Calculated properties

At the PBEsol level, the (100) surface of Y2Cu2Ga in Immm (6.2 Å film) shows a density of states within about 0.2 eV of the Fermi level of 0.947 states/eV per atom.
At the PET-OMat-S (machine-learned potential) level, a neutral Sb interstitial in half-Heusler NiMnSb in F-43m, cubic (24-atom supercell, referenced to the pure elements) shows a formation energy of 2.24 eV.
At the r²SCAN level, Ba2NbSnO6 in Fm-3m, cubic shows a formation energy of -2.76 eV per atom.
At the r²SCAN level, the MgAuSb(1 1 0) surface in F-43m, cubic (11.4 Å thick) shows a density of states within about 0.2 eV of the Fermi level of 0.197 states/eV per atom.
According to LAK, ordered BaN3Br0.5Cl0.5 in Pm, monoclinic has a median energy of the optical transitions of 8.314 eV.
According to PBEsol, Mg2Pd2Ag9Au3 in Amm2 has a formation energy of -0.18 eV per atom.
According to rMS-RPBEl, V2CrB6 in P6/mmm, hexagonal has a magnetic moment of 0.12 μB per atom.
At the optPBE-vdW level, BaTiS4 in C2/c, monoclinic shows a computed widest gap near the Fermi level of 1.399 eV and a computed gap between filled and empty levels of 1.399 eV.